First-principles data

| crystal | space group | system | functional | remark | result |
|---|---|---|---|---|---|
| F diffusion along the Σ7 (321)[-111] symmetric tilt grain boundary in fcc Rh | - | - | DFT (PBEsol) | the same calculation in r2SCAN missed its lab check | E(substitutional F) − E(most stable F state there) 0.00 eV; energy of the F_Rh–V_Rh pair relative to the most stable F state there 0.47 eV; relative stability of the F interstitial (energy above the lowest-energy F state there) 0.66 eV |
| gas-phase reaction PtF5I + HI → PtF4I2 + HF | - | - | ωB97M-V//ωB97X-D3(BJ) | this method missed its lab check on transition metals' reaction enthalpies; strong spin-orbit coupling is left out | enthalpy change of the reaction at 298 K -162.9 kJ mol⁻¹; reaction free energy ΔG at 100 °C and 1 bar -162.9 kJ mol⁻¹; reaction free energy ΔG at 200 °C and 1 bar -162.3 kJ mol⁻¹; reaction free energy ΔG at 300 °C and 1 bar -161.6 kJ mol⁻¹; reaction free energy ΔG at 400 °C and 1 bar -160.8 kJ mol⁻¹ |
| an O vacancy holding one H in amorphous In-Si-Zn oxide (In:Si:Zn = 3:1:2) | - | charge -1, with H bonded to Zn at 1.60 Å, Zn at 1.76 Å, and 2.58 Å from the nearest O | r2SCAN meta-GGA | a learned potential made the glass; this method's wavenumbers just missed their lab check | highest-frequency H vibrational mode (harmonic) 1637 cm^-1; QTAIM charge of H -0.43 e |
| hafnon (HfSiO4) | - | defect pair of a lanthanum dopant on a hafnium site and a phosphorus dopant on a silicon site, charge 0, C2v symmetry | HSE06 at r²SCAN's lattice | - | ⟨d(P–O)⟩ over 4 O neighbors of the defect P 1.532 Å |
| Ga3AlP4 | No. 215 | hafnium dopant on an aluminum site, an ordered alloy, with the pure elements as reservoirs | r²SCAN with HSE06 band edges | not checked against measurements | defect formation energy at mid-gap 1.01 eV; defect charge state q (EF at midgap) 1 e |
| Sr/Ta co-substituted Pca2₁ HfO2 (Sr on 3.12% of cation sites, Ta on 6.25% of cation sites) | - | stress-free, one quasi-random Hf29Ta2SrO64 cell, single domain, axis 1 the long one and 3 along the polarization as counted from fluorite | DFT-LDA | not checked against measurements | piezoelectric charge coefficient (d33) -2.6 pm/V; piezoelectric charge coefficient (d31) -1.7 pm/V; piezoelectric charge coefficient (d32) -1.7 pm/V; piezoelectric charge coefficient (d15) -1.4 pm/V; piezoelectric charge coefficient (d24) 8.0 pm/V; d33,f of a substrate-clamped film along the c axis -3.86 pm/V |
| α-quartz SiO2 | No. 154 | defect pair of a nitrogen dopant on an oxygen site and a lithium interstitial defect, charge +1, spin 1/2, about C1 symmetry, nucleus: O with 2 Si at 1.59 to 1.62 Å, 2.75 Å from the atom with the most spin | HSE06 hybrid DFT | - | ¹⁷O isotropic hyperfine coupling constant -0.95 MHz; anisotropic ¹⁷O hyperfine coupling constant b (A∥ = a + 2b) -5.06 MHz; CQ(¹⁷O) -5.22 MHz; quadrupole asymmetry parameter 0.34; site spin magnetisation (Voronoi-cell integration) 0.025 electrons; atomic p spin population ρp (PAW sphere) 0.023 electrons |
| B-Nb2O5 | No. 15 | iron interstitial defect | HSE06 hybrid DFT | a lower state may be missing; less sure for a partly filled d or f shell; the host's gap is unsure; this method missed its lab check | (3+/2+) triple donor level above the valence band 2.60 eV; (3+/2+) triple donor level below the conduction band 1.48 eV; (2+/+) double donor level above the valence band 3.75 eV; (2+/+) double donor level below the conduction band 0.33 eV; (+/0) donor level above the valence band 4.02 eV; (+/0) donor level below the conduction band 0.06 eV |
| O-covered W(110) (14.2 O nm⁻², added to the bare surface) | - | one impact of a neutral 15 eV Ar atom, incident along the normal, on a line that passes 1.43 Å from O 1.2 Å above the top and 1.75 Å from O 1.2 Å above the top, slab at 0 K, depths below the host's highest atom, negative above it | r²SCAN molecular dynamics | one trajectory, not a mean | PE gain (t = 278.5 fs) 4.67 eV |
| rearranged form of bare monoclinic HfO2(001), then modified (O replaced by S: 11.4 per nm²) | - | recoil ejection of Hf from the surface, kick along the outward normal to the Hf atom, which has 2 Hf-O and 5 Hf-S bonds to the surface and lies 1.36 Å below the highest atom, 1.06 nm² cell at 0 K, one trajectory after a recoil of 21.3 eV, the departing fragment being the kicked atoms with any ligands that hung on them, less any that have broken away | r²SCAN molecular dynamics | - | magnetization inside the outgoing fragment's atomic spheres at 89.97 fs 0.00 μ_B; magnetization inside the outgoing fragment's atomic spheres at 108.99 fs 0.00 μ_B; magnetization inside the outgoing fragment's atomic spheres at 129.56 fs 0.00 μ_B; magnetization inside the outgoing fragment's atomic spheres at 161.64 fs 0.00 μ_B; magnetization inside the outgoing fragment's atomic spheres at 260.75 fs 0.00 μ_B; magnetization inside the outgoing fragment's atomic spheres at 319.02 fs 0.00 μ_B |
| hydroxylated (-111) surface of monoclinic ZrO2 with 4.5 bridging OH groups per nm² | - | surface O atom (bonded to H and Zr, and to Si of the adsorbate; 0.9 Å above the adsorbate-free surface's top heavy atom) beside intact adsorbed SiH3(NiPr2), coverage 0.75 per nm² | PBEsol ΔSCF on r²SCAN+rVV10 geometries | its lab check passed, but had no case like this; a bond of the surface opens | binding energy Eb of the oxygen 1s level with respect to the vacuum level of the surface without adsorbates (calibrated to one measured line) 536.81 eV; O 1s CLS relative to the substrate component 1.98 eV |
| a-In–Ga–Zn–O with cation ratio In:Ga:Zn = 10:1:1 | - | In atom (bonded to 5 O; 3.15 Å from the defect) at an O vacancy holding two H (charge 0; as two H on metals; the missing O was bonded to 2 In and 1 Ga; nearest metals In at 1.8 Å, In at 2.1 Å, Ga at 2.9 Å, In at 3.2 Å and In at 3.5 Å) | HSE06 on r²SCAN geometries | such values missed their lab check, which had only other elements; a learned potential made the glass | ¹¹⁵In NMR quadrupolar coupling parameter C_Q -263 MHz |